organosilica glass (SiCOH) with Si:CH3 = 3:2 (model composition Si27C18O45H54), reaction Si-CH3 + H2O → Si-OH + CH4 of one molecule with one Si-CH3 bond, one bond chosen as representative, 1.84 Å long, coordination 3 O + 1 C at the attacked Si and 3 H + 1 Si at the leaving C, angles to the bond at that C 110°, 111°, 111° / rev-vdW-DF2 on r2SCAN+rVV10 geometries (remark: the same calculation in r2SCAN+rVV10 missed its lab check on reaction energies; the glass is a bond-switching model) / net reaction energy (zero at infinitely separated molecule and glass, byproduct evolved as free gas, exothermic negative) -0.98 eV
Al(CH3)3Cl* → Al(CH3)3* + Cl* on Al/Ni-terminated NiAl(110) / rev-vdW-DF2 (remark: this method puts whole depositions too far uphill) / reaction energy for separately adsorbed reactants and products -0.24 eV
a-SiOCN containing 11 at.% H (Si40O40N18C10H14 cell), reaction Si-N + HCl → Si-Cl + H-N of one molecule with one Si-N bond, single bond of length 1.72 Å chosen for a low saddle-point energy, nearest neighbours 1 O and 3 N for the attacked Si, 1 H and 2 Si for the leaving N, angles to the bond at the latter 116° and 116° / r2SCAN on r2SCAN+rVV10 geometries (remark: the same calculation in r2SCAN+rVV10 missed its lab check on reaction energies; the glass is a bond-switching model; the attacked bond doesn't fully break) / energy of the product minus that of the free molecule plus the empty glass -0.28 eV
elementary step Ru(C2H4)Cl3* + * → RuCl3* + C2H4* on Ru(0001) / optB88-vdW//rev-vdW-DF2 (remark: this method puts whole depositions too far uphill) / reaction energy for separately adsorbed reactants and products 0.32 eV